First-principles data

When the reactant complex of the gas-phase oxidative addition WCp2 + Si2H6 → W(SiH3)2Cp2 (triplet) is calculated with ωB97M-V//ωB97X-D3(BJ) (remark: not checked against measurements; strong spin-orbit coupling is left out), the ΔH_298 with respect to the isolated reactants is -11.7 kJ mol⁻¹. When the gas-phase adduct of Ga(CH₃)₃ with N₂H₄ preceding protonolysis to Ga(NH₂NH)(CH₃)₂ and CH₄ (singlet) is calculated with PW6B95-D3(BJ)//ωB97X-D3(BJ) (remark: not checked against measurements), the ΔH_298 with respect to the isolated reactants is -69.4 kJ mol⁻¹. When the reactant complex of the gas-phase addition MoO2I2 + NH3 → Mo(NH2O)(OH)I2 (singlet) is calculated with PBE0-D3(BJ)//ωB97X-D3(BJ) (remark: not checked against measurements), the ΔH_298 with respect to the isolated reactants is -60.9 kJ mol⁻¹. We ran PW6B95-D3(BJ)//ωB97X-D3(BJ) on the pre-reactive complex in the gas-phase reaction of WF₆ with Si(NH₂)₄ to give W(NH₂)F₅ and SiF(NH₂)₃ (singlet; second reactant: a molecular model of an amino group; surface modeled: silicon nitride) (remark: not checked against measurements) and found that its ΔH_298 with respect to the isolated reactants is -54.5 kJ mol⁻¹. We ran ωB97M-V//ωB97X-D3(BJ) on the reactant complex of the gas-phase reaction Si(OCH3)3(CH2CH2CH3) + Si(OH)2(OSiH3)2 → Si(OCH3)2(CH2CH2CH3)(OSi(OH)(OSiH3)2) + CH3OH (singlet; second reactant: a molecular model of a geminal silanol; surface modeled: silica) (remark: not checked against measurements) and found that its ΔH_298 with respect to the isolated reactants is -52.0 kJ mol⁻¹. We ran r2SCAN-D4//ωB97X-D3(BJ) on the reactant complex of the gas-phase oxidative addition IrCp + SiH2Cl2 → IrH(SiHCl2)Cp (triplet) (remark: not checked against measurements; strong spin-orbit coupling is left out) and found that its ΔH_298 with respect to the isolated reactants is -123.3 kJ mol⁻¹. We ran PBE0-D3(BJ)//ωB97X-D3(BJ) on the post-reaction complex of the abstraction TiBr₄ + SiH₃ → TiBr₃ + SiH₃Br in the gas phase (doublet) (remark: not checked against measurements) and found that its ΔH_298 with respect to the isolated reactants is -126.7 kJ mol⁻¹. When the product complex for the gas-phase ligand-exchange reaction MoF₅ + AlH₃ → MoHF₄ + AlH₂F (doublet) is calculated with r2SCAN-D4//ωB97X-D3(BJ) (remark: not checked against measurements), the ΔH_298 with respect to the isolated reactants is -254.8 kJ mol⁻¹. We ran r2SCAN-D4//ωB97X-D3(BJ) on the reactant complex of the gas-phase reaction HfCl4 + HOSiH2OSiH2OH → Hf(OSiH2OSiH2OH)Cl3 + HCl (singlet; second reactant: a molecular model of a pair of neighbouring silanols; surface modeled: silica) (remark: not checked against measurements) and found that its ΔH_298 with respect to the isolated reactants is -113.8 kJ mol⁻¹. We ran PBE0-D3(BJ)//ωB97X-D3(BJ) on the product complex of the gas-phase reaction Hf(CH3)2Cp2 + SiH(NH2)3 → HfH(CH3)Cp2 + Si(CH3)(NH2)3 (singlet; second reactant: a molecular model of a hydride on nitride; surface modeled: silicon nitride) (remark: not checked against measurements) and found that its ΔH_298 with respect to the isolated reactants is -60.2 kJ mol⁻¹. When an intermediate of the gas-phase insertion MoO2I2 + SiCl2 → MoO2(SiCl2I)I (singlet, with both the old and the new bonds) is calculated with ωB97M-V//ωB97X-D3(BJ) (remark: not checked against measurements), the ΔH_298 with respect to the isolated reactants is -87.7 kJ mol⁻¹. We ran r2SCAN-D4//ωB97X-D3(BJ) on the post-reaction complex of the abstraction PtF₆ + SiH₃ → PtF₅ + SiH₃F in the gas phase (doublet) (remark: not checked against measurements; strong spin-orbit coupling is left out) and found that its ΔH_298 with respect to the isolated reactants is -454.8 kJ mol⁻¹.